Calculated properties

Calculations on C₆₁Si₃₃H₆ glass (density 2.788 g/cm³) with r2SCAN+rVV10 (remark: a learned potential made the glass) yield a hydrostatic pressure of -1.7 GPa.
Calculations on amorphous Si59N36H5 at 2.569 g/cm³ with r2SCAN+rVV10 (remark: a learned potential made the glass) yield a hydrostatic pressure of -2.1 GPa.
Calculations on Si₅₈C₄₂ glass (density 2.481 g/cm³) with r2SCAN+rVV10 (remark: a learned potential made the glass) yield a hydrostatic pressure of -8.5 GPa.
With r2SCAN+rVV10, we obtain for Si₄₃N₂₇C₂₁H₉ glass (density 2.811 g/cm³) (remark: a learned potential made the glass) a hydrostatic pressure of -5.3 GPa.
Calculations on Si₇₆N₂₄ glass (density 2.615 g/cm³) with r2SCAN+rVV10 (remark: a learned potential made the glass) yield a hydrostatic pressure of 2.4 GPa.
Calculations on amorphous Si70C17B13 at 2.314 g/cm³ with r2SCAN+rVV10 (remark: a learned potential made the glass) yield a hydrostatic pressure of -4.1 GPa.
Calculations on Si₄₅C₂₂H₂₂N₁₁ glass (density 2.372 g/cm³) with r2SCAN+rVV10 (remark: a learned potential made the glass) yield a hydrostatic pressure of -2.3 GPa.
With r2SCAN+rVV10, we obtain for amorphous C78H22 at 1.914 g/cm³ (remark: a learned potential made the glass) a hydrostatic pressure of -0.2 GPa.